Computed values

Cu2ZnSnS4 (space group I-42m) (+2.25% biaxial strain in the (110) plane, other dimensions held) was studied in PBEsol, where its strain-induced change in total energy equals 10.17 meV/atom and its average of the two in-plane principal stresses (tension taken as positive) equals 3.727 GPa.
HfSnS$_4$ (space group #65) (-0.8% biaxial strain parallel to (001)) was studied in MACE-MPA-0 (machine-learned potential), where its strain-induced change in total energy equals 0.904 meV/atom and its average of the two in-plane principal stresses (tension taken as positive) equals -0.791 GPa.
Within PET-OMat-S (machine-learned potential), a 2D slab of WMo$_2$Re$_2$S$_{10}$ (isotropic in-plane strain of +3.6%) is found to have a strain-induced change in total energy of 33.42 meV/atom and a mean normal membrane stress (tension positive) of 4.720 N/m.
tetragonal Pb2Sn2TeSSe2 (space group P4/mmm) (+0.75% biaxial strain in the (100) plane) was studied in PET-OMat-S (machine-learned potential), where its strain-induced change in total energy equals 0.818 meV/atom and its average of the two in-plane principal stresses (tension taken as positive) equals 0.563 GPa.
Within Tersoff (force field), SiC (space group #44) (-1.5% biaxial strain parallel to (001)) (remark: doubtful: it relaxed to a cell whose proportions differ from the given one's by over 8%) is found to have a strain-induced change in total energy of 10.01 meV/atom and an average of the two in-plane principal stresses (tension taken as positive) of -10.38 GPa.
Within r2SCAN, Li$_2$O (space group #225) (+1% biaxial strain parallel to (111)) is found to have a strain-induced change in total energy of -0.014 meV/atom and an average of the two in-plane principal stresses (tension taken as positive) of 1.315 GPa.
Within PET-MAD-S 1.6 (machine-learned potential), α-LiAlO2 (space group R-3m) (+1% biaxial strain in the (11-20) plane) is found to have a strain-induced change in total energy of 1.783 meV/atom and an average of the two in-plane principal stresses (tension taken as positive) of 3.511 GPa.
Within PET-MAD-S 1.6 (machine-learned potential), W$_3$Ag$_2$ (space group #69) (-1.2% biaxial strain parallel to (100)) is found to have a strain-induced change in total energy of 3.534 meV/atom and an average of the two in-plane principal stresses (tension taken as positive) of -2.884 GPa.
Ba$_2$SnTiO$_6$ (space group #225) (-2% biaxial strain parallel to (001)) was studied in PET-OMAD-S (machine-learned potential), where its strain-induced change in total energy equals 10.96 meV/atom and its average of the two in-plane principal stresses (tension taken as positive) equals -6.891 GPa.
Within PET-OMAD-S (machine-learned potential), Zr2Ti3N5 (space group C2/m) (+1.5% biaxial strain in the (001) plane) is found to have a strain-induced change in total energy of 6.633 meV/atom and an average of the two in-plane principal stresses (tension taken as positive) of 6.750 GPa.
Within PET-OMAD-S (machine-learned potential), CsCl-type CsAu ([110] axis strained by +2%, remaining dimensions unchanged) is found to have a strain-induced change in total energy of 1.144 meV/atom and an axial stress under uniaxial loading (tensile positive) of 0.503 GPa.
A 2D slab of Sb$_2$Te$_3$ (isotropic in-plane strain of +1.5%) was studied in PBE+D3(BJ), where its strain-induced change in total energy equals 3.040 meV/atom and its mean normal membrane stress (tension positive) equals 1.130 N/m.